1. BeNi3Al2, thin film exposing the (010) face, about 12 Å thick ({110} on the underlying cubic axes), with Ga for the outermost Al: DFT-PBEsol density of states N(E) averaged over approximately EF ± 0.2 eV 0.525 states/eV per atom
2. (001) W2Mo surface [Fmmm, #69], 20.2 Å film: DFT-PBE density of states N(E) averaged over approximately EF ± 0.2 eV 0.625 states/eV per atom
3. AlV [P-6m2], (11-20) surface, 8.2 Å film: DFT-PBEsol density of states N(E) averaged over approximately EF ± 0.2 eV 1.185 states/eV per atom
4. NiFe [Pmmn], (100) surface, 3.8 Å film: DFT (r2SCAN) density of states N(E) averaged over approximately EF ± 0.2 eV 0.803 states/eV per atom, spin polarization P close to the Fermi level -62.42 %, max. atomic spin moment ms 3.118 Bohr magnetons
5. (001) WNbSi4 surface [I41/amd, #141], 8.0 Å film: DFT-PBE density of states N(E) averaged over approximately EF ± 0.2 eV 0.424 states/eV per atom
6. (11-20) Si3C surface [R3m, #160], 9.9 Å film: DFT (LDA) density of states N(E) averaged over approximately EF ± 0.2 eV 0.306 states/eV per atom
7. BiVC2 [P3m1, #156], 2D slab, 2 layers: PBE+D3(BJ) density of states N(E) averaged over approximately EF ± 0.2 eV 0.523 states/eV per atom
8. ordered RuNiSi0.5Ge0.5 [P3m1, #156]: DFT-PBE density of states N(E) averaged over approximately EF ± 0.2 eV 0.726 states/eV per atom
9. (110) PtNiGeSi surface [P4mm, #99], 9.5 Å film: DFT (LDA) density of states N(E) averaged over approximately EF ± 0.2 eV 0.266 states/eV per atom
10. (110) B2 nickel monoaluminide surface, 4.0 Å film: DFT-PBEsol density of states N(E) averaged over approximately EF ± 0.2 eV 0.751 states/eV per atom
11. WMo5 [P2/m], (100) surface, 10.9 Å film: DFT-PBE density of states N(E) averaged over approximately EF ± 0.2 eV 0.591 states/eV per atom
12. RuRhGa2 [Fm-3m, #225]: DFT-PBEsol density of states N(E) averaged over approximately EF ± 0.2 eV 0.282 states/eV per atom, mean magnitude of the group velocity on the Fermi surface 7.732 10⁵ m/s
13. (11-20) CoCu2 surface [P-3m1, #164], 6.2 Å film: DFT-PBE density of states N(E) averaged over approximately EF ± 0.2 eV 0.814 states/eV per atom, spin polarization P close to the Fermi level -61.53 %, max. atomic spin moment ms 1.780 Bohr magnetons
14. (110) CsCl-type PdIn surface, 9.2 Å film: DFT-PBEsol density of states N(E) averaged over approximately EF ± 0.2 eV 0.388 states/eV per atom
15. GeIn2Te4 [R-3m, #166]: LDA (VWN) (remark: doubtful: the result may owe much to the strain of another method's geometry) density of states N(E) averaged over approximately EF ± 0.2 eV 0.253 states/eV per atom
16. Z phase (NbCrN): vdW-DF-cx density of states N(E) averaged over approximately EF ± 0.2 eV 0.381 states/eV per atom